Computed values

r2SCAN predicts that a Ga atom (bonded to 5 O; 2.74 Å from the defect) at an O vacancy holding one H (charge +1; as H on metal; the missing O was bonded to 3 Ga; nearest metals Ga at 1.7 Å, Ga at 2.7 Å, Ga at 2.8 Å, Ga at 3.1 Å and Ga at 3.4 Å) in amorphous GaZnO_x (Ga/Zn = 5/1) (remark: such values missed their lab check; a learned potential made the glass; the sign means little, as η is near 1) has a ⁷¹Ga quadrupole coupling constant (C_Q) of 31.4 MHz and an EFG asymmetry parameter η of 0.94.